First-principles data

* GeSb2Te4 (space group R3m), sheet, 1 layer: DFT (LDA) (remark: doubtful) ionization energy 4.80 eV
* CaPbMg4S6O24 (space group P-3): DFT (r2SCAN) hole effective mass (harmonic mean over directions) 5.494 mₑ, ΔH_mix relative to CaMg2S3O12 (P63/m) and PbMg2S3O12 (P63/m) -3.107 meV per atom